S (C2/c), +1.5% biaxial strain in the (100) plane, other dimensions held | r2SCAN+D3(BJ) | hole effective mass m_h* harmonically averaged over directions 1.899 mₑ | E_strained − E_unstrained 0.501 meV/atom | mean in-plane normal stress in the tension-positive convention 0.322 GPa
Sc2Si4O11 (P-1), at 6 GPa | r2SCAN+rVV10 | hole effective mass m_h* harmonically averaged over directions 2.341 mₑ
LiGeBiS3 (P3m1) | GGA-PBEsol | hole effective mass m_h* harmonically averaged over directions 1.144 mₑ | shear modulus (VRH average) 28.31 GPa | E_Hill 71.41 GPa | elastic stiffness constant C11 100.1 GPa | elastic stiffness constant C12 33.35 GPa
zincblende beryllium telluride, uniaxial [110] strain of -2.4% | GAM | hole effective mass m_h* harmonically averaged over directions 0.284 mₑ | E_strained − E_unstrained 4.423 meV/atom | applied uniaxial stress (σ > 0 for tension) -2.485 GPa
MoO₈V₂ (Cmm2), uniaxial [100] strain of -0.75% | GLLB-SC | hole effective mass m_h* harmonically averaged over directions 2.445 mₑ
C₂CdN₂Se₂ (P2₁/c) | vdW-DF3-opt2 | hole effective mass m_h* harmonically averaged over directions 1.219 mₑ
Ga₂SeTe₂ (Imm2), +2.25% axial strain along [100] at fixed cross-section | TASK | hole effective mass m_h* harmonically averaged over directions 0.990 mₑ
PtN2 (Pa-3), +0.8% biaxial strain in the (001) plane | TASK (remark: doubtful) | hole effective mass m_h* harmonically averaged over directions 0.234 mₑ